Calculated properties

crystal	symmetry	system	functional	result	measured
manganese iron boride MnFeB	C2/m, No. 12	-	DFT-r2SCAN	theoretical density 7.14 g/cm3; energy above the convex hull of competing phases 88 meV atom⁻¹; cohesive energy (E<sub>coh</sub>) 4.92 eV atom⁻¹; density of states at the Fermi level 0.39 per eV per atom	-
intermetallic Pr<sub>5</sub>Os<sub>2</sub>Ag	I4/mcm, No. 140	-	DFT-PBEsol	E<sub>f</sub> -0.06 eV atom⁻¹	-
ZnTe (zinc telluride)	-	-	DFT-r2SCAN	splitting between the lowest and next conduction bands at the conduction band minimum 3.04 eV; minimum VB1–VB2 splitting over states near the VBM 0.00 eV; minimum eigenvalue of the hole effective-mass tensor 0.51 m₀; hole effective mass in the heaviest direction 0.51 m₀; absolute VBM offset between spin channels 0.00 eV; VB1–VB2 splitting at the VBM 0.00 eV	hole mass 0.6 m_e (zincblende)
strontium aluminum phosphide Sr<sub>3</sub>AlP<sub>3</sub>	Cmce, No. 64	-	r2SCAN+rVV10	κ<sub>L</sub> along a at 300 K (BTE, r2SCAN) 2.39 W m⁻¹ K⁻¹; r2SCAN lattice thermal conductivity κ<sub>L</sub> in the b direction at 300 K from the phonon Boltzmann equation 2.44 W m⁻¹ K⁻¹; lattice thermal conductivity along the c axis at 300 K (BTE, r2SCAN) 2.88 W m⁻¹ K⁻¹; mean free path above which phonons carry half of the heat at 300 K (Boltzmann transport, r²SCAN) 58.0 nm; isotropic average of the lattice thermal conductivity tensor at 300 K without isotopic disorder (phonon Boltzmann equation, r2SCAN meta-GGA) 2.57 W m⁻¹ K⁻¹; 4-phonon to total scattering rate ratio for heat-carrying modes (phonon BTE, r2SCAN, 300 K) 5.0 %	-
BiO<sub>2</sub> (bismuth tetroxide)	C2/c, No. 15	(111) face	DFT-r2SCAN	surface energy per unit area 0.90 J/m^2	-
orthorhombic dysprosium manganite	-	-	r2SCAN+U with the gap of HSE06, with independent particles	k (film, λ = 193 nm) 0.58; thin-film refractive index (n) at λ = 193 nm 2.48	-
hafnium gallium carbide Hf<sub>5</sub>Ga<sub>2</sub>C<sub>3</sub>	R-3m, No. 166	-	DFT-r2SCAN	magnetic moment per atom 0.00 Bohr magnetons per atom	-
Sr<sub>2</sub>Ga<sub>2</sub>GeO<sub>7</sub>	P2<sub>1</sub>, No. 4	-	DFT-r2SCAN	G 44 GPa; Young's modulus 115 GPa	-